Calculated properties

r2SCAN meta-GGA gives SrCuSb2O5 (P4/mbm) a mass per unit volume of 6.52 g/cc, an energy above the convex hull of competing phases of 306 meV atom⁻¹, an atomization energy per atom of 4.29 eV atom⁻¹ and a total DOS at the Fermi energy of 0.16 per eV per atom.

r2SCAN+rVV10 gives Ba6Si2OS (R-3) a heat of formation of -1.3 eV atom⁻¹.

r2SCAN meta-GGA predicts that the (0001) surface of ilmenite NaBiO3 (R-3) has a γ_surf of 0.3 J m⁻².

HSE06 hybrid DFT gives CuMnCrO4 (Imma) a theoretical lowest direct bandgap of 1.32 eV.

r2SCAN+U predicts that Ca4Cu2Fe2O9 (Pmc21) has a K_0 of 134 GPa.

r2SCAN+rVV10 gives the As2TeS2 (001) surface (Cc) a γ_surf of 0.2 J m⁻².

r2SCAN meta-GGA gives the Ti3NbFe6Sb4 (021) surface (Cmm2) a γ_surf of 1.5 J m⁻².

r2SCAN+rVV10 gives Au2CSe (Amm2) a magnetic moment of 0.0 μB/atom.

r2SCAN+rVV10 gives V2TeSe3 (Pm) (remark: the magnetic order is undecided) a site magnetic moment (max.) of 1.36 μB, a magnetization of 0.22 T, a magnitude of the spin polarization at the Fermi level of 55 % and a FM stabilisation energy against the most favourable competing order of 1 meV per magnetic atom.

r2SCAN+U gives HoCr2O5 (P21/c) a heat of formation of -2.8 eV atom⁻¹.

r2SCAN+rVV10 gives MnSe (P63mc) a magnetic moment of 0.0 μB/atom.

r2SCAN meta-GGA gives Li6Nb4Mn5H30 (C2/m) a mass per unit volume of 3.95 g/cc, an energy above the convex hull of competing phases of 17 meV atom⁻¹, an atomization energy per atom of 2.91 eV atom⁻¹ and a total DOS at the Fermi energy of 0.03 per eV per atom.

r2SCAN meta-GGA predicts that Ba4TiAs4 (P-43n) has a G of 19 GPa and a Young's modulus E of 49 GPa.

HSE06 hybrid DFT gives LaBO3 (R3m) a theoretical lowest direct bandgap of 6.39 eV, a mass per unit volume of 5.33 g/cc and an energy above the convex hull of competing phases of 87 meV atom⁻¹. In experiments on LaBO3 (high-temperature monoclinic, P21/m), the density is 5.06 g/cm³ (directly measured density).

r2SCAN+DMFT at 600 K, paramagnetic gives Mo2N3 (Cmc21) (double counting: following, bands: r2scan, kelvin: 600) a charge gap of the paramagnetic DMFT solution of 0.0 eV, a mass renormalisation factor within DMFT of 1.10, a DMFT-calculated electronic heat capacity coefficient per f.u. of 6.7 mJ/(mol K²), a largest long-lived local moment along one axis in paramagnetic DMFT of 0.10 μB and a largest single-axis instantaneous local moment from dynamical mean-field theory of 1.68 μB.

r2SCAN meta-GGA gives K2MoCrAs2 (P-6) a K_0 of 19 GPa.

r2SCAN meta-GGA predicts that PdPt2Au (Pmma) has an atomic volume of 16 A^3/atom.

r2SCAN meta-GGA predicts that Mn2Co4Ga (Amm2) has a site magnetic moment (max.) of 3.27 μB, a magnetization of 1.73 T, a magnitude of the spin polarization at the Fermi level of 26 % and a FM stabilisation energy against the most favourable competing order of 32 meV per magnetic atom.

r2SCAN meta-GGA gives FeGa2Sn (Pccn) a site magnetic moment (max.) of 1.20 μB, a magnetization of 0.00 T and a FM stabilisation energy against the most favourable competing order of -81 meV per magnetic atom.

HSE06 hybrid DFT predicts that Ni6CoMn8O23F (P1) has a theoretical energy gap of 2.5 eV.

r2SCAN+rVV10 gives LaAsSe (C2/m) a K_0 of 68 GPa.

HSE06 with spin-orbit coupling gives Pd2S3 (Pmmn) a theoretical energy gap of 1.1 eV.

r2SCAN meta-GGA predicts that MnPt2 (P4/mmm) has an atomic volume of 15 A^3/atom.

r2SCAN+rVV10 gives Sc2SiTe5 (C2/m) an atomic volume of 30 A^3/atom.